CaZnC2O6 (R-3) by DD-r2SCANH => computed minimum direct band gap 9.355 eV